[r2SCAN] Al impurity at the hcp Ru (10-12)[1-210] symmetric tilt GB, Ru-site substitution, solute areal density 2.92 nm⁻²: shortest Al–Ru interatomic distance = 2.53 Å, aluminum solute charge by Bader partitioning = 2.15 e, dilation normal to the GB plane relative to the clean GB = -0.04 Å